First-principles data

Formula	Case	Method	Remark	Result
amorphous SiO2 surface with 4.1 OH nm⁻²	etch step (*O)2Si(OH)2 + HF(g) + H2O(g) → (*O)SiF(OH)2 + *OH + H2O(g) (HF breaking the Si-O back bond, with H2O as the proton's relay), initial d(Si–O) = 1.60, 1.63, 1.64, 1.64 Å at one Si site, 1.45 nm² supercell	RPBE//r²SCAN+rVV10	not checked against measurements; one patch of a glass that a learned potential made; one site of one small amorphous model; the surface is metastable, as it has a lower form	joint adsorption energy of both molecules prior to reaction, with negative values for bound states -0.85 eV; reaction energy from the separated reactants to the separated products -0.18 eV; ΔE (separated reactants → separated products, best site) -0.79 eV; reaction energy from the separated reactants to the adsorbed products, before desorption -0.43 eV
(2×1)-reconstructed Si0.5Ge0.5(100) surface with each dimer atom terminated by one hydrogen atom	etch step (*Ge)2(*GeH)SiF + HF(g) + H2O(g) → (*Ge)(*GeH)SiF2 + *GeH + H2O(g) (HF breaking the Si-Ge back bond, with H2O as the proton's relay), fourfold-coordinated Si, initially 1.61 Å from F and 2.38/2.39/2.45 Å from its Ge neighbors, 2.39 Å bond dissociates, 1.22 nm² simulation cell	RPBE//r²SCAN+rVV10	not checked against measurements; one random arrangement of the alloy	simultaneous adsorption energy of both reactant molecules (below zero when bound) -0.07 eV; reaction energy from separated reactants to separated products -0.35 eV; reaction energy from separated reactants to adsorbed products -0.25 eV; energy required to desorb the volatile reaction product -0.10 eV
β-Si3N4(0001) surface with 6.0 NH2/nm² and 6.0 NH/nm²	reaction N-Ta(NtBu)(NEt2)2* + NH3 + NH3 → N-Ta(NtBu)(NH2)(NEt2)* + HNEt2 + NH3 (co-reactant's ligand exchange; following N-H* + Ta(NtBu)(NEt2)3 → N-Ta(NtBu)(NEt2)2* + HNEt2; the grafted Ta is bonded to one NH of the surface), lateral cell size 1.50 nm²	rev-vdW-DF2//r²SCAN+rVV10	not checked against measurements	Eco-ads (both molecules, before reaction), negative if bound -0.79 eV; reaction energy from separated reactants to separated products 0.21 eV; energy of the separated products relative to the separated reactants for the best site identified 0.13 eV; reaction energy from isolated reactants to adsorbed products (before desorption) -0.14 eV; ΔE_des of both gas products 0.35 eV